First-principles data

DFT (PBE) run on ordered PbS₀.₇₅Se₀.₂₅ (space group R3̄m), -2.4% uniaxial strain along [0001], other dimensions held finished: strain energy per atom = 3.900 meV per atom, uniaxial stress (+ tensile, − compressive) = -1.887 GPa
PET-OMat-S (machine-learned potential) run on B2 TiRu, -2.4% uniaxial strain along [110] finished: strain energy per atom = 6.919 meV per atom, uniaxial stress (+ tensile, − compressive) = -6.322 GPa
PBE+D3(BJ) run on NbMo3Se8 (space group Pmm2), +3% uniaxial strain along [001] finished: strain energy per atom = 8.561 meV per atom, uniaxial stress (+ tensile, − compressive) = 4.645 GPa
GFN1-xTB (tight binding) run on ordered Ga₀.₇₅Al₀.₂₅N (space group P3m1), +3% biaxial strain in the (0001) plane finished: strain energy per atom = 14.26 meV per atom, mean in-plane stress (negative in compression) = 5.621 GPa
CHGNet 0.3.0 (machine-learned potential) run on ordered InAs₀.₇₅P₀.₂₅ (space group P4̄3m), +2.25% uniaxial strain along [001] finished: strain energy per atom = 0.200 meV per atom, uniaxial stress (+ tensile, − compressive) = 0.213 GPa
PET-OMat-S (machine-learned potential) run on Ni₆In₂BiSb (space group Pmm2), +0.5% biaxial strain in the (100) plane finished: strain energy per atom = 0.424 meV per atom, mean in-plane stress (negative in compression) = 0.815 GPa
PET-MAD-S 1.6+D3(BJ) (machine-learned potential) run on ordered Ga₀.₂₅Al₀.₇₅N (space group P3m1), +1.6% uniaxial strain along [0001], other dimensions held finished: strain energy per atom = 3.116 meV per atom, uniaxial stress (+ tensile, − compressive) = 5.887 GPa
PET-OMat-S (machine-learned potential) run on orthorhombic ZnGeN2 (space group Pna21), -1.5% biaxial strain in the (100) plane finished: strain energy per atom = 5.675 meV per atom, mean in-plane stress (negative in compression) = -5.225 GPa
PET-MAD-S 1.6 (machine-learned potential) run on ZrTi₂N₃ (space group I4/mmm), -2% biaxial strain in the (001) plane finished: strain energy per atom = 16.63 meV per atom, mean in-plane stress (negative in compression) = -13.32 GPa
DFT (PBEsol) run on Ge2SeTe (space group P3m1), +0.75% uniaxial strain along [11-20] finished: strain energy per atom = 0.283 meV per atom, uniaxial stress (+ tensile, − compressive) = 0.588 GPa
PET-OMAD-S (machine-learned potential) run on Ga3TeS2, sheet, +1.5% uniaxial strain in its plane, at right angles to a shortest lattice vector finished: strain energy per atom = 1.444 meV per atom, uniaxial stress as force per unit width (positive for tension) = 0.970 N/m
r2SCAN meta-GGA run on rhombohedral BaTiO3 (space group R3m), -1.5% uniaxial strain along [0001] finished: strain energy per atom = 2.240 meV per atom, uniaxial stress (+ tensile, − compressive) = -3.741 GPa
DFT (PBE) run on NiAu2O4 (space group I41/a), -1% biaxial strain in the (001) plane finished: strain energy per atom = 2.093 meV per atom, mean in-plane stress (negative in compression) = -2.631 GPa
DFT (PBEsol) run on ordered In₀.₂₅Ga₀.₇₅N (space group Cm), +3% biaxial strain in the (100) plane finished: strain energy per atom = 23.23 meV per atom, mean in-plane stress (negative in compression) = 9.563 GPa
PET-OMat-S (machine-learned potential) run on LaOBiS₂, nanosheet, -1.6% biaxial strain in its plane finished: strain energy per atom = 6.155 meV per atom, avg. in-plane σ_2D (tension > 0) = -3.862 N/m
MACE-MPA-0 (machine-learned potential) run on GaAl₂Sb₃ (space group Imm2), -1% uniaxial strain along [010] finished: strain energy per atom = 0.659 meV per atom, uniaxial stress (+ tensile, − compressive) = -0.705 GPa